Calculations on an O atom (bonded to 2 In and 2 Zn; 2.78 Å from the defect) at an O vacancy holding one H (charge +1; as H on metal; the missing O was bonded to 2 In and 2 Zn; nearest metals Zn at 1.8 Å, In at 2.0 Å, In at 2.5 Å, Zn at 2.7 Å and In at 3.5 Å) in amorphous phase of In-Ga-Zn-O with 2:1:3 cation stoichiometry with r2SCAN meta-GGA (remark: such values missed their lab check; a learned potential made the glass) yield a quadrupole coupling C_Q of ¹⁷O of -2.25 MHz and a field-gradient asymmetry η of 0.72.
Calculations on an O atom (bonded to 1 In and 3 Zn; 3.35 Å from the defect) at interstitial H (charge -1; as H on metal; nearest metals Zn at 1.7 Å, Zn at 1.8 Å, Zn at 1.9 Å, Zn at 2.4 Å and Ga at 3.1 Å) in amorphous In-Ga-Zn oxide (In:Ga:Zn = 1:3:6) with r2SCAN meta-GGA (remark: such values missed their lab check; a learned potential made the glass; usually not the lowest form at this charge; includes a lasting rearrangement of the glass) yield a quadrupole coupling C_Q of ¹⁷O of -2.55 MHz and a field-gradient asymmetry η of 0.47.
With r2SCAN+rVV10, we obtain for an isolated Cl atom on unsupported graphene with a DV defect (in its as-landed position) a distance from the sheet's mid-plane of 2.08 Å, a Bader charge of Cl of -0.26 e, a magnetic moment in the PAW sphere of Cl of 0.00 μB, a shortest distance from the guest Cl to the sheet's C of 1.88 Å and a largest displacement of an atom of the sheet of 0.39 Å.
With DFT (PBEsol), we obtain for phosphorus diffusion along the CSL heterointerface of Cu(111) and β-phase Si3N4(0001) (lattices matched 9:1 by surface cells, in-plane rotation 0°, Si3N4 lattice strained to fit by -0.3% and -0.3%) (remark: the same calculation in r2SCAN missed its lab check; an idealized interface; may depend on the cell's width) an activation energy in the easiest direction minus the bulk's of 0.06 eV and an activation energy in the easiest direction minus the bulk's, plus the segregation energy of -0.42 eV.